Calculated properties

When chalcopyrite ZnSiN2 (+2.4% (001) biaxial strain) is calculated with PET-OMAD-S (machine-learned potential), the strain energy per atom is 9.452 meV per atom and the mean in-plane stress σ_∥ (positive = tensile) is 5.973 GPa. We ran r²SCAN on trigonal ordered Sc0.5Al0.5N (No. 156) (+1% (11-20) biaxial strain) and found that its strain energy per atom is 2.006 meV per atom and its mean in-plane stress σ_∥ (positive = tensile) is 2.697 GPa. We ran SCAN+rVV10 on trigonal Sc2GeSb2Te7 (No. 164) (-1% (0001) biaxial strain) and found that its strain energy per atom is 1.658 meV per atom and its mean in-plane stress σ_∥ (positive = tensile) is -0.811 GPa. When Ga2TeSe (P-6m2) (+2.4% uniaxial strain along [11-20]) is calculated with rVV10, the strain energy per atom is 3.134 meV per atom and the σ (uniaxial, tension positive) is 1.427 GPa. We ran optB88-vdW on orthorhombic Nb (No. 70) (+1.5% (010) biaxial strain) (remark: doubtful) and found that its strain energy per atom is 4.138 meV per atom. We ran GGA-PBEsol on ceria (CeO2) (Fm-3m) (-0.8% biaxial strain in the (001) plane) and found that its strain energy per atom is 2.259 meV per atom and its mean in-plane stress σ_∥ (positive = tensile) is -3.267 GPa. When tetragonal ZnPbP2 (No. 122) (+3% (001) biaxial strain) is calculated with GGA-PBEsol, the strain energy per atom is 11.29 meV per atom and the mean in-plane stress σ_∥ (positive = tensile) is 2.503 GPa. We ran GGA-PBEsol on orthorhombic tridymite (SiO2) (No. 20) (-2% (100) biaxial strain) and found that its strain energy per atom is 3.148 meV per atom and its mean in-plane stress σ_∥ (positive = tensile) is -1.716 GPa. When tetragonal RbMgAgTe2 (No. 119) (uniaxially strained by +0.5% along [001]) is calculated with PET-OMat-S (machine-learned potential), the strain energy per atom is 0.065 meV per atom and the σ (uniaxial, tension positive) is 0.125 GPa. We ran PET-OMAD-S (machine-learned potential) on cubic YZrF6 (No. 225) (uniaxially strained by +1% along [110]) and found that its strain energy per atom is 0.146 meV per atom and its σ (uniaxial, tension positive) is 0.208 GPa. When trigonal GaAl2N3 (No. 164) (uniaxially strained by +2% along [11-20]) is calculated with DFT-LDA, the strain energy per atom is 5.130 meV per atom and the σ (uniaxial, tension positive) is 9.614 GPa. We ran rev-vdW-DF2 on NaIn2GaI4 (P2/m) (+1.5% uniaxial strain along [001], other dimensions held) and found that its strain energy per atom is 0.741 meV per atom and its σ (uniaxial, tension positive) is 0.394 GPa. When spinel CdAl2O4 (No. 227) (shear strain of +3% between the [110] and [001] directions) is calculated with r²SCAN, the strain energy per atom is 3.116 meV per atom and the shear stress component is 3.176 GPa. When Zr3SeS5 (R3) (-1% biaxial strain in the (0001) plane) is calculated with r²SCAN+D3(BJ), the strain energy per atom is 2.377 meV per atom and the mean in-plane stress σ_∥ (positive = tensile) is -1.666 GPa. When cubic ordered In0.25Ga0.75N (No. 215) (uniaxially strained by +2% along [110]) is calculated with GGA-PBEsol, the strain energy per atom is 3.217 meV per atom and the σ (uniaxial, tension positive) is 4.462 GPa. When wurtzite MgTe (P63mc) (+1.5% shear strain between [11-20] and [0001]) is calculated with r²SCAN, the strain energy per atom is 0.277 meV per atom and the shear stress component is 0.176 GPa. When Ba2Tl2O5 (Ima2) (+1.2% biaxial strain in the (001) plane) is calculated with r²SCAN, the strain energy per atom is 2.301 meV per atom and the mean in-plane stress σ_∥ (positive = tensile) is 1.674 GPa. We ran MS-B86bl on tetragonal InAl2P3 (No. 119) (-1% (001) biaxial strain) and found that its strain energy per atom is 1.708 meV per atom and its mean in-plane stress σ_∥ (positive = tensile) is -1.287 GPa. When In4GaAs5 (Imm2) (-1% uniaxial strain along [100]) is calculated with PET-OMAD-S (machine-learned potential), the strain energy per atom is 0.595 meV per atom and the σ (uniaxial, tension positive) is -0.714 GPa. We ran rigid-ion Morse (force field) on cubic BaZrO3 (Pm-3m) (-1% uniaxial strain along [001]) and found that its strain energy per atom is 1.663 meV per atom and its σ (uniaxial, tension positive) is -3.672 GPa. We ran SevenNet-0 (machine-learned potential) on NbO (Pm-3m) (+1% biaxial strain in the (110) plane) and found that its strain energy per atom is 1.889 meV per atom and its mean in-plane stress σ_∥ (positive = tensile) is 2.344 GPa. When B19 MoRh (uniaxially strained by +2.4% along [010]) is calculated with GGA-PBEsol (remark: doubtful), the strain energy per atom is 11.61 meV per atom. We ran HSE06+D3(BJ) on rhombohedral Sn3TeSe8 (No. 166) (shear strain of +2.25% between the [11-20] and [0001] directions) and found that its strain energy per atom is 0.505 meV per atom and its shear stress component is 0.286 GPa. When tetragonal LiYS2 (No. 141) (+1.6% (001) biaxial strain) is calculated with r²SCAN, the strain energy per atom is 5.261 meV per atom and the mean in-plane stress σ_∥ (positive = tensile) is 2.471 GPa. When greenockite (CdS) (+4.5% (0001) biaxial strain) is calculated with PBEsol+D3, the strain energy per atom is 26.95 meV per atom and the mean in-plane stress σ_∥ (positive = tensile) is 3.834 GPa. When orthorhombic CsPbBr3 (+1.6% [001] uniaxial strain, lateral dimensions fixed) is calculated with r²SCAN, the strain energy per atom is 0.708 meV per atom and the σ (uniaxial, tension positive) is 0.354 GPa. We ran MACE-MPA-0 (machine-learned potential) on Cs2KZrOH5 (I4mm) (+1% uniaxial strain along [100], other dimensions held) and found that its strain energy per atom is 0.215 meV per atom and its σ (uniaxial, tension positive) is 0.322 GPa. We ran HISS on L12 Pd3Sn (Pm-3m) (+2% biaxial strain in the (110) plane) and found that its strain energy per atom is 8.374 meV per atom and its mean in-plane stress σ_∥ (positive = tensile) is 4.391 GPa. We ran r²SCAN on tetragonal Al2BP2As (No. 119) (-1.6% (001) biaxial strain) and found that its strain energy per atom is 5.248 meV per atom and its mean in-plane stress σ_∥ (positive = tensile) is -2.945 GPa. When wurtzite CdSe (No. 186) (+1.6% (11-20) biaxial strain) is calculated with r²SCAN, the strain energy per atom is 2.922 meV per atom and the mean in-plane stress σ_∥ (positive = tensile) is 1.151 GPa. We ran SG4 on cubic CsYbCl3 (uniaxially strained by +2.4% along [110]) (remark: 4f levels left out) and found that its strain energy per atom is 1.750 meV per atom and its σ (uniaxial, tension positive) is 0.823 GPa. When tetragonal ordered Sn0.5Ge0.25Si0.25 (No. 115) (-1.5% (001) biaxial strain) is calculated with GGA-PBEsol, the strain energy per atom is 4.006 meV per atom and the mean in-plane stress σ_∥ (positive = tensile) is -1.490 GPa.